one F atom replacing one O atom in amorphous In-Ga-Zn oxide (In:Ga:Zn atomic ratio 2:3:1), at an O site originally bonded to Ga at 1.87 Å, Ga at 1.93 Å, In at 2.18 Å, Fermi level at the conduction band minimum, against ½F2 and ½O2 / r2SCAN meta-GGA (remark: a learned potential made the glass; not checked against measurements; one site in one model; in a larger cell the conduction band may take its electrons) / defect formation energy, q = -1: 1.80 eV
atomic Ir bound to the oxygen-modified Ir(111) surface (3.9 O adatoms per nm²), 1.03 nm² cell / rev-vdW-DF2 (remark: this method missed its lab check on clean surfaces) / formation energy, Ir(s) reference: 1.30 eV / change in E_ads with respect to the pristine surface (positive = less strongly bound): -0.53 eV
Cl on O's site in amorphous In-Zn oxide (In:Zn = 1:1), at an O site originally bonded to Zn at 1.97 Å, In at 2.17 Å, In at 2.17 Å, In at 2.22 Å, Fermi level at the conduction band minimum, against ½Cl2 and ½O2 / HSE06 hybrid DFT (remark: a learned potential made the glass; not checked against measurements; one site in one model) / defect formation energy, q = +1: 1.30 eV
cyclo-CCCH(O)CHCHCH adsorbed on Ru(10-11) / r2SCAN+rVV10//rev-vdW-DF2 (remark: the same calculation in rev-vdW-DF2 missed its lab check) / formation energy referenced to gas-phase H2O, CH4 and H2: 6.21 eV
+2 charge state of the peroxide created when holes self-trap in amorphous In2O3, on atoms within a few Å of an O site at the top of the valence band, originally bonded to In at 2.06 Å, In at 2.12 Å, In at 2.35 Å, Fermi level at the conduction band minimum, against the perfect film / HISS (remark: a learned potential made the glass; not checked against measurements, and a related check on crystals missed; one site in one model) / defect formation energy, q = +2: 2.29 eV
a-InGaZnO4:O_i, at a site where it rests at charge 0 as a peroxide ion, with O bonded to Ga at 1.95 Å, Ga at 2.16 Å, and O bonded to Zn at 1.99 Å, Ga at 2.03 Å, Fermi level at the conduction band minimum, against ½O2 / HSE06 hybrid DFT (remark: a learned potential made the glass; not checked against measurements, and a related check on crystals missed; a single hole may be bound too weakly; one site in one model; includes a lasting rearrangement of the glass) / defect formation energy, q = -1: 0.65 eV
N_O defect in a-In-Ga-O (In/Ga = 2/1), at an O site originally bonded to In at 2.08 Å, In at 2.14 Å, In at 2.15 Å, In at 2.40 Å, Fermi level at the conduction band minimum, against ½N2 and ½O2 / HISS (remark: a learned potential made the glass; not checked against measurements, and a related check on crystals missed; one site in one model) / defect formation energy, q = +1: 6.73 eV / defect formation energy, q = -1: 3.92 eV
MoO2(NH2)Cl adsorbed on Mo/N-terminated β-Mo2N(001) / r2SCAN+rVV10//rev-vdW-DF2 (remark: the same calculation in rev-vdW-DF2 missed its lab check) / ΔE_form, energy zero set by solid Mo and HCl, NH3, H2O and H2 gases: -5.84 eV
CHCHCHCHCH adsorbed on Al-terminated theta-CuAl2(001) / optB88-vdW//rev-vdW-DF2 (remark: the same calculation in rev-vdW-DF2 missed its lab check) / formation energy with CH4(g) and H2(g) as reference states: 4.92 eV
O vacancy in the interface region of SiO2 on Si(001), model 2, 0.8 Å into the Si from interface 1, at a site bonded to 2 Si, Fermi level at the VBM of Si, against O2 molecules / HSE06 hybrid DFT (remark: one site in one model; not checked against measurements) / formation energy (q = 0): 3.88 eV
S monovacancy near the interface of h-BN-capped monolayer MoS2, 1.5 Å into the monolayer MoS2 from interface 2, at a site bonded to 3 Mo, Fermi level at the VBM of monolayer MoS2, against orthorhombic S8 / HISS (remark: one site in one model; includes a wider rearrangement of the stack; not converged with the cell's size; not checked against measurements) / formation energy (q = +1): 3.04 eV / formation energy (q = 0): 3.15 eV
Rh(CH3C(O)CHC(CH2)O)(acac) adsorbed on Si-terminated MnP-type RhSi(011) (axes b < a < c), acac: acetylacetonate / RPBE//rev-vdW-DF2 (remark: the same calculation in rev-vdW-DF2 missed its lab check) / formation energy w.r.t. Rh(s) + CH4(g) + H2O(g) + H2(g): 12.60 eV
Rh(PF3)4 adsorbate on Rh(111) / RPBE//rev-vdW-DF2 (remark: the same calculation in rev-vdW-DF2 missed its lab check; some starts fell apart, so it may be short-lived) / formation energy w.r.t. Rh(s) + HF(g) + PH3(g) + H2(g): -4.98 eV
Mo(CO)* on N-precovered Mo(110), 10.7 N nm⁻², 1.12 nm² cell / RPBE//rev-vdW-DF2 (remark: the same calculation in rev-vdW-DF2 missed its lab check on clean surfaces; the surface itself rearranges; the layer has a lower arrangement that the search missed) / formation energy w.r.t. Mo(s) + CH4(g) + H2O(g) + H2(g): 1.35 eV / change in E_ads with respect to the pristine surface (positive = less strongly bound): -0.80 eV
CH3C(C)NC adsorbate on Ni(111) / r2SCAN+rVV10//rev-vdW-DF2 (remark: the same calculation in rev-vdW-DF2 missed its lab check) / formation energy referenced to gas-phase CH4, NH3 and H2: 5.81 eV
Si(CH3)2 adsorbate on Co(0001) / RPBE//rev-vdW-DF2 (remark: the same calculation in rev-vdW-DF2 missed its lab check) / formation energy referenced to gas-phase CH4, SiH4 and H2: 0.42 eV
one N atom replacing one O atom in amorphous In-Ga-Zn oxide (In:Ga:Zn atomic ratio 4:2:3), mean over sites, Fermi level at the conduction band minimum, against ½N2 and ½O2 / HISS (remark: a learned potential made the glass; not checked against measurements, and a related check on crystals missed; a single hole may be bound too weakly) / defect formation energy, q = 0: 4.80 eV
CH2N adsorbed on Si-terminated PtSi(011) (axes b < a < c) / RPBE//rev-vdW-DF2 (remark: the same calculation in rev-vdW-DF2 missed its lab check) / formation energy referenced to gas-phase CH4, NH3 and H2: 1.72 eV
Al(CH3CH(CH2)CH3)(CH3)* on Al-terminated Al3Ti(110) / RPBE//rev-vdW-DF2 (remark: the same calculation in rev-vdW-DF2 missed its lab check; some starts fell apart, so it may be short-lived) / formation energy with Al(s), CH4(g) and H2(g) as reference states: 3.61 eV
interstitial N2 in amorphous Ga-Zn-O (Ga:Zn = 5:1), at a site beside a void where it rests at charge 0 as an N2 molecule, with N bonded to no metal, and N bonded to Ga at 2.27 Å, Fermi level at the conduction band minimum, against N2 gas / HISS (remark: a learned potential made the glass; not checked against measurements; without dispersion; one site in one model) / defect formation energy, q = 0: 1.07 eV
SiClF adsorbed on the Co/Si-terminated CoSi(100) surface / RPBE//rev-vdW-DF2 (remark: the same calculation in rev-vdW-DF2 missed its lab check) / E_form using HF, SiH4, HCl and H2 gases as references: -1.98 eV
N(CH3)2 on Si-terminated tetragonal MoSi2(112) with 14.5 preadsorbed Si atoms/nm², 1.24 nm² cell / rev-vdW-DF2 (remark: this method missed its lab check on clean surfaces; the layer is metastable) / formation energy referenced to gas-phase CH4, NH3 and H2: 0.65 eV / change in E_ads with respect to the pristine surface (positive = less strongly bound): 0.01 eV
N_O defect in a-In-Zn-O (In/Zn = 1/3), at an O site originally bonded to Zn at 1.98 Å, Zn at 2.03 Å, Zn at 2.04 Å, In at 2.06 Å, Fermi level at the conduction band minimum, against ½N2 and ½O2 / HSE06 hybrid DFT (remark: a learned potential made the glass; not checked against measurements, and a related check on crystals missed; a single hole may be bound too weakly; one site in one model) / defect formation energy, q = 0: 4.83 eV
Ti(CH3)Cp adsorbed on Si-terminated C49-TiSi2(021) (axes a < c < b) / optB88-vdW//rev-vdW-DF2 (remark: the same calculation in rev-vdW-DF2 missed its lab check) / formation energy with Ti(s), CH4(g) and H2(g) as reference states: 3.84 eV
Al(C2H5)(acac) adsorbed on Al-terminated RuAl(100), acac: acetylacetonate / rev-vdW-DF2 (remark: this method missed its lab check) / formation energy w.r.t. Al(s) + CH4(g) + H2O(g) + H2(g): 2.65 eV
SiHOC(CH3)(CHC(CH3)(O)) adsorbate on Cu(111) / rev-vdW-DF2 (remark: this method missed its lab check) / E_form using CH4, H2O, SiH4 and H2 gases as references: 4.37 eV
one N atom replacing one O atom in amorphous In-Ga-Zn oxide (In:Ga:Zn atomic ratio 3:1:1), at an O site originally bonded to In at 2.06 Å, In at 2.06 Å, In at 2.17 Å, Fermi level at the conduction band minimum, against ½N2 and ½O2 / r2SCAN meta-GGA (remark: a learned potential made the glass; not checked against measurements, and a related check on crystals missed; a single hole may be bound too weakly; one site in one model) / defect formation energy, q = 0: 4.24 eV
interstitial O in amorphous Ga2O3, at a site where it rests at charge 0 as a peroxide ion, with O bonded to Ga at 1.86 Å, Ga at 2.16 Å, and O bonded to Ga at 1.90 Å, Ga at 2.16 Å, Fermi level at the conduction band minimum, against ½O2 / r2SCAN meta-GGA (remark: a learned potential made the glass; not checked against measurements, and a related check on crystals missed; one site in one model) / defect formation energy, q = 0: 0.68 eV / defect formation energy, q = -2: -1.39 eV
CH3NCH2CHN(CH3)CH3 adsorbed on the Ni/Si-terminated NiSi(111) surface / rev-vdW-DF2 (remark: this method missed its lab check) / formation energy referenced to gas-phase CH4, NH3 and H2: 3.20 eV
Ni(cyclo[CCHCHCHCH])(NO) adsorbed on Al/Ni-terminated NiAl(110) / r2SCAN+rVV10//rev-vdW-DF2 (remark: the same calculation in rev-vdW-DF2 missed its lab check) / ΔE_form, energy zero set by solid Ni and CH4, NH3, H2O and H2 gases: 8.98 eV
Al(C2H5)3I adsorbed on Al-terminated Al3Ta(110) / r2SCAN+rVV10//rev-vdW-DF2 (remark: the same calculation in rev-vdW-DF2 missed its lab check) / formation energy w.r.t. Al(s) + CH4(g) + HI(g) + H2(g): 2.06 eV
O vacancy filled by one H in amorphous In-Ga-Zn oxide, In:Ga:Zn atomic ratio 1:3:2, mean over sites, Fermi level at the conduction band minimum, against ½O2 and ½H2 / HISS (remark: a learned potential made the glass; not checked against measurements; some of its traps are shallow in r2SCAN, and may ionise in a larger cell) / defect formation energy, q = -1: 4.54 eV